Calculated properties

Pt(111) with a terrace F coverage of 8.4 nm⁻², etch step *PtF5 + *F → PtF6(g) (the Pt is an adatom, and takes F from the terrace), 1.07 nm² slab cell
functional: rev-vdW-DF2//r²SCAN+rVV10
remark: not checked against measurements; its electronic state is in doubt; the initial surface has a lower form
ΔE_rxn before desorption of the products: -0.10 eV
reaction energy to the adsorbed product in its most stable configuration found: -0.48 eV

substrate-free ZrO2 film 6 cation layers thick, cut parallel to the (101) plane of the tetragonal P42/nmc crystal, Gd in the cation layer nearest the surface, 2 Gd-for-Zr substitution and 1 missing O per 45 Å² cell, nothing adsorbed, axes of the 3.6 × 3.6 × 5.2 Å cell
functional: LDA on r²SCAN+rVV10 geometries
remark: the same calculation in r2SCAN+rVV10 missed its lab check; the doped film is only metastable with the dopants in the middle
energy of segregation from the middle of the film (negative if exothermic): -0.505 eV per Gd

unpassivated silicon (100) in the p(2×2) tilted-dimer structure, surface Si atom (bonded to 3 Si, and to C of the adsorbate; 0.4 Å below the adsorbate-free surface's top heavy atom; one of 2 alike) beside intact adsorbed CF2, surface concentration Γ = 0.85 nm⁻²
functional: r²SCAN+rVV10
minimum Si–Si bond length: 2.35 Å
longest Si–Si bond length: 2.37 Å
Si–C(ads) bond length: 1.96 Å

electron-induced loss of a singly charged hydrogen cation from gas-phase TiH4 leaving neutral TiH3 and 2 free electrons
functional: PBE0-D3(BJ)//ωB97X-D3(BJ)
remark: not checked against measurements
thermodynamic energy threshold E_thr at 0 K: 15.83 eV

hydrogenated amorphous silicon carbonitride (SiCN:H) with 21% H (modelled as Si46N32C26H28), one CO molecule, at one cell's bottleneck, in a ring of 11 Si, 7 C and 4 N atoms, centred 1.87 Å from the nearest atom of the undisturbed glass, closest contact O to H 2.07 Å
functional: r²SCAN on r²SCAN+rVV10 geometries
remark: not checked against measurements; the glass is a bond-switching model; for the intact gas, which may also react with the glass; counted from a lower form of the glass
ETS − E_min for diffusion (TS: highest point of the easiest path through the glass, min: lowest-energy site): 0.87 eV

Ni2TaAl [Fm-3m], r2SCAN structure
functional: r²SCAN with spin–orbit coupling + Boltzmann transport with a constant mean free path
remark: the same calculation in r2SCAN missed its lab check; the lattice has imaginary phonons at 295 K in one or more functionals
apparent carrier concentration from the magnitude of the mean Hall coefficient at 295 K: 2.24 ×10²² cm⁻³
Hall mobility at 295 K divided by the mean free path in nm: 2.33 cm²/(V s)

amorphous In-Zn oxide (In:Zn = 1:3), O atom (bonded to 2 In and 2 Zn at 1.97 to 2.24 Å), defect-free, quenched sample 4
functional: r²SCAN with semicore states
remark: such values missed their lab check; a learned potential made the glass
oxygen-17 quadrupolar coupling C_Q: -2.22 MHz

gaseous P(OMe)3, name: trimethoxyphosphine
functional: PBE0-D3(BJ)//ωB97X-D3(BJ)
remark: not checked against measurements
vertical ionization potential: 8.98 eV
IE_ad: 7.94 eV

gas-phase dissociative ionization e⁻ + AlH2(NMe3) → AlH(NMe3)⁺ + H + 2 e⁻
functional: CCSD(T)//ωB97X-D3(BJ)
remark: not checked against measurements
thermodynamic energy threshold E_thr at 0 K: 8.79 eV

B-doped wurtzite AlN with B on 16.7% of cation sites, zero external stress, random alloy modelled by one Al40B8N48 SQS, no domain walls
functional: PBEsol
remark: not checked against measurements
33 component of the piezoelectric stress tensor e: 1.37 C/m2
31 component of the piezoelectric stress tensor e: -0.55 C/m2
15 component of the piezoelectric stress tensor e: -0.22 C/m2
effective piezoelectric stress coefficient e31,f of a clamped film: -0.97 C/m2

H2 adsorbed on the Rh(111) surface with 2.5 preadsorbed EtCp ligands per nm², slab cell with a surface area of 1.57 nm²
functional: r²SCAN+rVV10//rev-vdW-DF2
remark: the same calculation in rev-vdW-DF2 missed its lab check on clean surfaces; an adsorbed state may be short-lived; it may split as it lands; the slab's lower magnetic state isn't used
adsorbate binding energy (negative = attractive): -0.05 eV

reaction Cu(dmap)2* → Cu(CH3N(CH3)CH2C(CH3)O)(dmap)* + H* on Cu(111), dmap: 1-dimethylamino-2-propoxide
functional: harmonic transition-state theory on optB88-vdW//rev-vdW-DF2
remark: the same calculation in rev-vdW-DF2 missed its lab check on barriers
log10 k_fwd (s⁻¹) at 200 °C: 5.8
log10 k_fwd (s⁻¹) at 300 °C: 7.1
log10 k_fwd (s⁻¹) at 400 °C: 8.1
log10 of the reverse rate coefficient in s⁻¹ per surface site at 300 °C, for unit coverages of the reacting species: 6.6
log₁₀ of the surface reaction probability per collision from the gas phase at 300 °C: 0.0

bare monoclinic HfO2(-111), surface Hf atom (bonded to H and 6 O; 1.3 Å below the adsorbate-free surface's top heavy atom) beside reacted SiH3(NiPr2) (split into C6H16NSi (on O) and H (on Hf)), coverage 0.76 per nm²
functional: r²SCAN on r²SCAN+rVV10 geometries
remark: other products may be lower
Bader effective charge of hafnium in the ground state: 2.56 e
atoms-in-molecules (AIM) charge on Hf with the core vacancy present and its charge counted: 2.64 e

SiH2Cl2 adsorbed on Ni/Si-terminated NiSi(111)
functional: detailed balance with unit sticking on r²SCAN+rVV10//rev-vdW-DF2
remark: the same calculation in rev-vdW-DF2 missed its lab check on binding energies
base-10 logarithm of the desorption rate constant in s⁻¹ at 200 °C: 11.8
base-10 logarithm of the desorption rate constant in s⁻¹ at 300 °C: 12.3
base-10 logarithm of the desorption rate constant in s⁻¹ at 400 °C: 12.7

aluminum (Al) [Fm-3m], O_i–P_Al defect pair, periodic simulation cell of 108 sites
functional: r²SCAN
O–P separation in the most stable configuration found: 3.18 Å

GaF3(01-12) at its fivefold site, reaction Ga(Me2amd)2* + F* → Ga vacancy + GaF(Me2amd)2(g) (Me2amd = N,N'-dimethylacetamidinate) at a top Ga atom (originally bonded to 5 F), 2.01 nm² slab cell
functional: ωB97M-V//r²SCAN+rVV10
remark: not checked against measurements; a state may be metastable
desorption energy (E_des) of the etch product: 5.01 eV